{"formula": "SiO₂/Si(001) (model 3)", "case": "Si dangling bond (backed by three Si, a centre of the Pb family) near the interface, 0.9 Å into the Si from interface 1, total charge 0, reaction: Si-H + H2O → Si-OH + H2", "xc": "HSE06 + transition-state theory with a kT/h prefactor", "remark": "one path at one site in one model; the reactants have a lower arrangement; not checked against measurements", "log10(k_forward [s⁻¹]), ZPE included, at 125 °C": -1.4, "log10(k_forward [s⁻¹]), ZPE included, at 400 °C": 4.7}
{"formula": "silicon dangling bond back-bonded to three oxygen atoms near the interface of SiO₂ with Si₀.₅Ge₀.₅(001) coherently strained to Si", "case": "3.6 Å into the amorphous SiO2 from interface 2, total charge 0, reaction: Si-Cl + H2O → Si-OH + HCl", "xc": "r2SCAN+rVV10 + transition-state theory with a kT/h prefactor", "remark": "one path at one site in one model; the reactants have a lower arrangement; not checked against measurements", "log10(k_forward [s⁻¹]), ZPE included, at 125 °C": -1.3, "log10(k_forward [s⁻¹]), ZPE included, at 400 °C": 4.7}
{"formula": "O vacancy near the interface of HfO2/SiO2 on Si(001) (model 2)", "case": "0.5 Å into the Si from interface 1, the upper (001) face of Si against SiO2, total charge 0, reaction: Si-Si + H2O → Si-OH + H-Si", "xc": "HISS + transition-state theory with a kT/h prefactor", "remark": "one path at one site in one model; not checked against measurements", "log10(k_forward [s⁻¹]), ZPE included, at 125 °C": -5.4, "log10(k_forward [s⁻¹]), ZPE included, at 400 °C": 2.3, "log10 kr (s⁻¹, ZPE-corrected, T = 125 °C)": -10.8, "log10 kr (s⁻¹, ZPE-corrected, T = 400 °C)": -0.9}
{"formula": "C3≡Si• dangling bond near the SiO₂/4H-SiC polar-face interfaces, model 3", "case": "0.6 Å into the 4H-SiC from interface 1, the Si face, (0001), of 4H-SiC against SiO2, total charge 0, reaction: Si• + NH3 → Si-NH2 + H", "xc": "r2SCAN+rVV10 + transition-state theory with a kT/h prefactor", "remark": "one path at one site in one model; the bonds that change differ from those named; the released atom ends up bonded, not free; not checked against measurements", "log10(k_forward [s⁻¹]), ZPE included, at 125 °C": 7.2, "log10(k_forward [s⁻¹]), ZPE included, at 400 °C": 9.8, "log10 kr (s⁻¹, ZPE-corrected, T = 125 °C)": -6.9, "log10 kr (s⁻¹, ZPE-corrected, T = 400 °C)": 1.5}